* CoMoN2 (P63/mmc): AM05 net moment 0.72 μB/atom
* Al2 B1 Co2 La1 (P4/mmm, No. 123): DFT (PBEsol) net moment 0.18 μB/atom
* Cs2KMoBr6 (Fm-3m), on the lattice of Cs2KMoCl6: DFT (PBEsol) net moment 0.30 μB/atom
* VSe2 (P63/mmc), on the lattice of VS2: HSE06+D3(BJ) net moment 0.32 μB/atom